Q: What does r²SCAN+rVV10 give for NaMnUSe4 in Imma?
A: The magnetic moment on the manganese atom is 4.17 μ_B and the magnetic moment on the uranium atom is 1.74 μ_B.

Q: What does DFT-r2SCAN give for Ba2Cu3O4Br2 in I4/mmm?
A: The K/G is 2.25, the v_l is 4.21 km/s, the shear sound velocity is 2.22 km/s, the mean sound velocity v_m is 2.48 km/s, the T_Debye is 269 K and the minimum lattice contribution to the thermal conductivity is 0.64 W m-1 K-1.

Task: estimate the r²SCAN+rVV10 result for C12H10N2S6 in P-1.
Answer: electron effective mass m_n* (density of states) 9.5 m₀, effective conduction band density of states (300 K) 7.4e+20 cm^-3, E_CB2 − E_CB1 0.01 eV, valence-band hole effective mass 5.2 m₀, hole DOS effective mass 3.7 m₀ and valence band effective density of states N_v at room temperature 1.8e+20 cm^-3

Q: What does r²SCAN + SOC give for AcZn2PN4 in I-42m?
A: The energy separation of the spin-split valence bands is 1 meV and the conduction band spin-splitting energy is 0.00 meV.